{"formula": "amorphous Sn45Mg26In18Ga11 oxide", "xc": "DFT (r2SCAN)", "remark": "a learned potential made the glass", "ε(0)": 12.7}
{"formula": "amorphous As–Sb–Te–Se (35 at.% As, 31 at.% Sb, 13 at.% Te and 21 at.% Se)", "xc": "r2SCAN+rVV10", "remark": "a learned potential made the glass", "mass density ρ_m [g/cm3]": 5.355, "E-modulus [GPa]": 23.2, "mean coordination number": 2.76, "mean bond length [Å]": 2.658, "energy of formation ΔE_f [eV atom⁻¹]": 0.0146}
{"formula": "amorphous Si-B-Al-O-N (cation ratio Si:B:Al = 81:12:7, N/(N+O) = 0.23)", "xc": "DFT (r2SCAN)", "remark": "a learned potential made the glass", "ε(0)": 4.69}
{"formula": "amorphous As–Te–Se–S (45 at.% As, 17 at.% Te, 33 at.% Se and 5 at.% S)", "xc": "DFT (r2SCAN)", "remark": "a learned potential made the glass", "ε(0)": 13.1}
{"formula": "amorphous InSnGeOx (In:Sn:Ge = 35:35:30)", "xc": "r2SCAN+rVV10", "remark": "a learned potential made the glass", "mass density ρ_m [g/cm3]": 6.045, "E-modulus [GPa]": 100, "avg. CN of cations": 5.42, "mean bond length [Å]": 2.033, "energy of formation ΔE_f [eV atom⁻¹]": -1.75}
{"formula": "amorphous aluminum lanthanum oxide (La/(Al+La) = 0.26)", "xc": "r2SCAN+rVV10", "remark": "a learned potential made the glass", "mass density ρ_m [g/cm3]": 4.215, "E-modulus [GPa]": 115, "avg. CN of cations": 5.18, "mean bond length [Å]": 2.060, "energy of formation ΔE_f [eV atom⁻¹]": -3.38}
{"formula": "amorphous SiMgYOx (Si:Mg:Y = 53:33:14)", "xc": "hybrid DFT (HSE06)", "remark": "a learned potential made the glass", "calculated electronic band gap taking tail states into account [eV]": 5.56}
{"formula": "amorphous Ge–Sb–Se (22 at.% Ge, 29 at.% Sb and 49 at.% Se)", "xc": "DFT (r2SCAN)", "remark": "a learned potential made the glass", "ε(0)": 22.7}